Simulation summary

crystal  symmetry  method  formation enthalpy [eV/atom]
Mn-Ni-Zn compound MnNi$_6$Zn  P$\bar{6}$m2  PBEsol  -0.09